DFT results

compound  system  theory  remark  stable charge q for E<sub>F</sub> at the VBM of orthorhombic Hf<sub>0.5</sub>Zr<sub>0.5</sub>O<sub>2</sub> [e]  lowest-energy charge state with the Fermi level at the conduction-band minimum of orthorhombic Hf<sub>0.5</sub>Zr<sub>0.5</sub>O<sub>2</sub> [e]
V_O near the orthorhombic Hf<sub>0.5</sub>Zr<sub>0.5</sub>O<sub>2</sub>(100)/amorphous SiO<sub>2</sub> interface  0.7 Å into the orthorhombic Hf0.5Zr0.5O2 from interface 1, at a site bonded to 1 Hf + 1 Zr  TASK  one site in one model; shallow levels aren't counted  2  0.00